Computed values

[r²SCAN] La2Cu7Ga3 [P2/m]: bulk modulus = 104 GPa